rutile TiO2 ((110) film strained 50% of the way to the lattice of IrO2, space group Cmm2) was studied in DD-PBE0 on r2SCAN+rVV10 geometries (remark: not checked against measurements), where its calculated bandgap energy equals 3.1 eV. Within RPBE ΔSCF on r2SCAN+rVV10 geometries, a surface Ni atom (bonded to 6 Al and 4 Ni, and to Al of the adsorbate; 0.2 Å below the adsorbate-free surface's top heavy atom) beside intact adsorbed AlHMe2 on bare NiAl (110) substrate (surface coverage 1.08 nm⁻²) (remark: its lab check passed, but had no case like this; partly dissociated, with a bond stretched by over 18%) is found to have a Ni 2p3/2 binding energy (referenced to the Fermi level, calibrated to one measured line) of 852.86 eV and a Ni 2p3/2 binding energy shift relative to the substrate peak of -0.01 eV. Within B3LYP-D4/C-PCM with 12 explicit outer waters, aqueous-phase [Pb(H3SiO4)(H2O)3]+ (seesaw, singlet, ligand bound by 1 O, protonated at O ×3; ligand, in any protonation state: silicate) is found to have an average distance between Pb and the ligand's coordinating O of 2.278 Å, a Pb–water bond distance (avg.) of 2.583 Å, a number of H-bonds donated to outer-shell waters of 7 and a total number of HBs accepted from the outer solvating waters of 5. Within r2SCAN+rVV10, HF/a-InGaZnO4 with 6.9 surface OH groups per nm² (not dissociated, surface concentration 0.86E14 cm-2) (remark: one small patch, and a learned potential made the glass; the surface is metastable, as it has a lower form; at best metastable, as a reacted form is lower in r2SCAN+rVV10; a bond of the surface opens) is found to have a deformation energy of the substrate of 0.43 eV, an energy cost of distorting the adsorbate from its free geometry to its adsorbed geometry of 0.47 eV, an interaction term of the adsorption energy, with adsorbate and surface in their deformed geometries of -1.87 eV, an adsorption energy contribution from nonlocal vdW correlation of -0.07 eV, a change in zero-point energy upon adsorption of 0.04 eV and an ω_max of the adsorbate (harmonic) of 1606 cm⁻¹. Within PBE0-D3(BJ)//ωB97X-D3(BJ), the gas-phase oxidative addition Rh(CH2CHCH2)(CO)2 + SiH2Cl2 → RhH(CH2CHCH2)(SiHCl2)(CO)2 (remark: the same calculation in ωB97M-V missed its lab check on transition metals' reaction enthalpies; a species has a lower, rearranged form) is found to have a heat of reaction ΔH at 298 K of -40.1 kJ mol⁻¹. Within GGA-PBEsol, the Σ3(771)/(113)[1-10] asymmetric tilt GB in diamond cubic C (remark: from thin grains and few k-points, so it can be tenths of an eV off; the two grains' band edges are offset, which narrows the gap; a lower structure may exist; may depend on the cell's size) is found to have an EHO − E_VBM(bulk) of -0.04 eV and a lowest unoccupied state relative to the bulk CB minimum of -2.34 eV. the gas-phase reaction Ni(MeCp)2 + H2O → Ni(MeCp)(OH) + MeCpH was studied in ωB97M-V//PBE0-D3(BJ) (remark: not checked against measurements; the barrier from the reactants' complex may be much higher), where its one-step activation enthalpy at 298 K relative to the separated reactants equals 98.7 kJ mol⁻¹, its ΔG‡ (298 K, 1 bar), one step, relative to separated reactants equals 144 kJ mol⁻¹, its ΔG‡ (500 K, 1 bar), one step, relative to separated reactants equals 175 kJ mol⁻¹ and its ΔG‡ (700 K, 1 bar), one step, relative to separated reactants equals 206 kJ mol⁻¹. Within r2SCAN+rVV10, Mo(CO)6(ads) on bare monoclinic-phase HfO2(-111) (not dissociated, surface concentration 0.76E14 cm-2) (remark: not checked against measurements) is found to have a binding energy to the surface (negative if bound) of -1.53 eV. The reaction N-H* + SiMe2(nBu)(NMe2) → N-SiMe2(nBu)* + HNMe2 (SiMe2(nBu)(NMe2) = butyl(dimethylamino)dimethylsilane) on amorphous Si3N4 surface with 4.3 NH2 nm⁻² and 4.3 NH nm⁻² (in-plane cell area 2.33 nm²) was studied in rev-vdW-DF2//r2SCAN+rVV10 (remark: not checked against measurements; its edge-sharing tetrahedra may be unusually reactive; one patch of a glass that a learned potential made; the slab has a lower form), where its reaction energy to the adsorbed products, relative to the separated reactants equals -0.94 eV, its ΔEr for non-interacting reactants going to non-interacting products equals -0.54 eV and its energy of desorption of the volatile product equals 0.40 eV. Within r2SCAN+rVV10, a surface Ni atom (bonded to H and 4 Si, and to Si of the adsorbate; 0.2 Å above the adsorbate-free surface's top heavy atom; one of 2 alike) beside intact adsorbed Si2H6 on clean NiSi(010) (Pnma setting, b the shortest axis) (surface coverage 0.89 nm⁻²) (remark: the thin slab distorts; the surface is metastable, as it has a lower form; at best metastable, as a reacted form is lower) is found to have a Ni-H bond distance of 1.60 Å, a smallest bond length d(Ni–Si) of 2.26 Å, a d_max(Ni–Si) of 2.37 Å and a bond length between surface Ni and adsorbate Si of 2.34 Å. A hydroxyl's H at interstitial H (charge +1) in amorphous In-Ga-Zn oxide (In:Ga:Zn = 2:2:1) was studied in r²SCAN (remark: such values missed their lab check, which had only other elements; a learned potential made the glass; some sites include a lasting rearrangement of the glass), where its arithmetic mean of the ²H C_Q magnitudes at the 3 sites where the O carrying the H is bound to 2 In and 1 Ga equals 0.256 MHz, its arithmetic mean of the ²H C_Q magnitudes at the 4 sites where the O carrying the H is bound to 2 In and 1 Zn equals 0.240 MHz, its size of the quadrupole coupling C_Q of ²H (mean over the 3 sites where its O is bonded to 3 In) equals 0.217 MHz, its arithmetic mean of the ²H C_Q magnitudes at the 5 sites where the O carrying the H is bound to 1 In and 1 Ga equals 0.179 MHz, its size of the quadrupole coupling C_Q of ²H (mean over the 4 sites where its O is bonded to 1 In, 1 Ga and 1 Zn) equals 0.264 MHz and its arithmetic mean of the ²H C_Q magnitudes at the 3 sites where the O carrying the H is bound to 1 In and 1 Zn equals 0.249 MHz. Within r²SCAN, a Pb-on-Zr substitution (PbZr) in m-zirconia (charge 0, atom: O with 1 Pb at 2.17 Å and 3 Zr at 2.18 to 2.27 Å, 2.2 Å from the defect) is found to have a net Bader charge on O in the ground state of -1.27 e and a change in O Bader charge relative to the perfect crystal of 0.09 e.